| Crystal | Theory | Remark | Computed optical band gap Eg from the Tauc plot [eV] | Refractive index (633 nm) |
|---|---|---|---|---|
| Ti-La-Hf-O glass (cation ratio Ti:La:Hf = 50:42:8) | r2SCAN with HSE06's shift | a learned potential made the glass | 4.48 | 2.177 |
| Al20.8Hf17.7O51N10.4 glass | r2SCAN with HSE06's shift | a learned potential made the glass | 4.64 | 1.981 |